Simulation summary

Formula  Symmetry  Case  Functional  Density of states within about 0.2 eV of the Fermi energy [states/eV per atom]
S6 Sn2 Ta1  R-3, no. 148  [11-20], [0001] shear strain component = +1.5%  HSE12s  0.193